W3MoCu2Al10 in P4/mmm, +1% biaxial strain in the (001) plane by PET-OMat-S (machine-learned potential) → elastic strain energy 3.178 meV/atom, mean in-plane normal stress in the tension-positive convention 3.384 GPa
Ni5CuGa4 in P4/mmm, -2.4% biaxial strain in the (001) plane, other dimensions held by SOGGA (remark: doubtful) → elastic strain energy 16.74 meV/atom
MoCuAl2 in P4/mmm, -2.4% biaxial strain in the (100) plane by PET-MAD-S 1.6 (machine-learned potential) → elastic strain energy 12.66 meV/atom, mean in-plane normal stress in the tension-positive convention -6.675 GPa
Ba2Ag4CuGe3 in P-4m2, +1% biaxial strain in the (001) plane by PET-OMAD-S (machine-learned potential) → elastic strain energy 0.718 meV/atom, mean in-plane normal stress in the tension-positive convention 0.521 GPa
tetragonal intermetallic Ti₄NiRh in P4/mmm, #123, -3% biaxial strain in the (001) plane by r²SCAN → elastic strain energy 21.44 meV/atom, mean in-plane normal stress in the tension-positive convention -6.880 GPa
cubic tungsten trisulphide in Pm3̄m, #221, +1% uniaxial strain along [111], other dimensions held by GFN1-xTB (tight binding) → elastic strain energy 1.202 meV/atom, tension-positive uniaxial stress 1.434 GPa
orthorhombic Sc₈AsPBi₆ in Immm, #71, -1% biaxial strain in the (100) plane by SevenNet-l3i5 (machine-learned potential) → elastic strain energy 1.459 meV/atom, mean in-plane normal stress in the tension-positive convention -0.921 GPa
scheelite-type NaO₄I, +1% biaxial strain in the (001) plane by PET-OMAD-S (machine-learned potential) → elastic strain energy 0.446 meV/atom, mean in-plane normal stress in the tension-positive convention 0.481 GPa